| compound | symmetry | theory | remark | result |
|---|---|---|---|---|
| U2Ni3Al | P63/mmc | SevenNet-0 (machine-learned potential) | - | lowest Γ-point phonon frequency excluding acoustic modes (imaginary reported as negative) -57.75 cm-1 |
| C14H12F12I2N2 | P-1 | rVV10 | - | lowest Γ-point phonon frequency excluding acoustic modes (imaginary reported as negative) 29.61 cm-1 |
| Mo1 N2 V3 | P3m1 | PET-MAD-S 1.6 (machine-learned potential) | - | lowest Γ-point phonon frequency excluding acoustic modes (imaginary reported as negative) 51.06 cm-1 |
| Be1 Cd6 Se7 | R3 | PET-OMAD-S+D3(BJ) (machine-learned potential) | - | lowest Γ-point phonon frequency excluding acoustic modes (imaginary reported as negative) 40.59 cm-1 |
| lead thiosilicate (Pb2SiS4) | P21/m | DFT (PBEsol) | - | lowest Γ-point phonon frequency excluding acoustic modes (imaginary reported as negative) -61.34 cm-1; direction-averaged optical dielectric constant 9.142; orientationally averaged refractive index in the long-wavelength limit 3.024 |
| Al1 Fe2 Ti1 | P4/mmm | PET-OMat-S (machine-learned potential) | - | lowest Γ-point phonon frequency excluding acoustic modes (imaginary reported as negative) 193.7 cm-1 |
| Ge3 Mg1 Ni4 Y2 | P-4m2 | PET-OMat-S (machine-learned potential) | - | lowest Γ-point phonon frequency excluding acoustic modes (imaginary reported as negative) 68.04 cm-1 |
| Cu2 Mo1 Se4 | I-42m | rev-vdW-DF2 | - | lowest Γ-point phonon frequency excluding acoustic modes (imaginary reported as negative) 73.62 cm-1 |
| Co4 Ni1 Pd1 | P-6m2 | MACE-MPA-0 (machine-learned potential) | - | lowest Γ-point phonon frequency excluding acoustic modes (imaginary reported as negative) 70.70 cm-1 |
| Hf1 Mg2 Pb1 | P4/mmm | MACE-MPA-0 (machine-learned potential) | - | lowest Γ-point phonon frequency excluding acoustic modes (imaginary reported as negative) 89.51 cm-1 |
| Ba1 Co2 Pb2 | I4/mmm | PET-OMat-S (machine-learned potential) | - | lowest Γ-point phonon frequency excluding acoustic modes (imaginary reported as negative) 20.65 cm-1 |
| MnNi3Pt | I4mm | MACE-MPA-0 (machine-learned potential) | not the ground state | lowest Γ-point phonon frequency excluding acoustic modes (imaginary reported as negative) 121.9 cm-1 |